We ran DFT-r2SCAN on Sc4Cu2AgAl in R-3m and found that its unscreened Drude plasma energy is 3.97 eV, its minimum Drude plasma frequency over polarization directions is 3.41 eV, its first (lowest) plasmon energy is 13.01 eV, its negative of the ratio of the real to the imaginary part of the permittivity at 633 nm is 0.02, its solar energy absorption of an opaque layer is 46 % and its daylight transmittance of a 10 nm film is 36 %.